DFT results

| Crystal | Case | Functional | Remark | Zn 1s binding energy shift without final-state effects, relative to the Zn average in the defect-free film [eV] | Initial-state ΔBE(Zn 1s) vs. the same atom without the defect [eV] |
|---|---|---|---|---|---|
| amorphous Ga-Zn oxide (Ga:Zn = 1:2) | Zn atom (bonded to 4 O; 3.02 Å from the defect) at interstitial H (charge -1; as H on metal; nearest metals Ga at 1.5 Å, Ga at 2.6 Å, Zn at 2.9 Å, Zn at 3.0 Å and Ga at 3.1 Å) | r²SCAN | not checked against measurements; a learned potential made the glass; usually not the lowest form at this charge; includes a lasting rearrangement of the glass; without the cell's charged background, about 0.2 eV higher per unit of positive charge; with the core hole its sign may differ | -0.48 | -0.55 |
| amorphous ternary oxide containing gallium and zinc in a mole ratio of 1 to 1 | Zn atom (bonded to 4 O; 2.86 Å from the defect) at interstitial H (charge +1; as a hydroxyl; nearest metals Zn at 2.2 Å, Zn at 2.5 Å, Ga at 2.7 Å, Zn at 2.7 Å and Ga at 2.8 Å) | r²SCAN | not checked against measurements; a learned potential made the glass; includes a lasting rearrangement of the glass; without the cell's charged background, about 0.2 eV higher per unit of positive charge; with the core hole its sign may differ | -0.03 | 0.16 |
| amorphous ternary oxide containing gallium and zinc in a mole ratio of 1 to 5 | Zn atom (bonded to 4 O; 3.66 Å from the defect) at an O vacancy holding one H (charge +1; as H on metal; the missing O was bonded to 1 Ga and 3 Zn; nearest metals Zn at 1.9 Å, Ga at 2.0 Å, Zn at 2.0 Å, Zn at 2.4 Å and Zn at 3.1 Å) | r²SCAN | not checked against measurements; a learned potential made the glass; without the cell's charged background, about 0.2 eV higher per unit of positive charge; with the core hole its sign may differ | -0.36 | -0.63 |